Computed values

Within DFT-r2SCAN, Mg₂BeHgZn₂S₆ (C2, #5) is found to have a static permittivity of 8.9.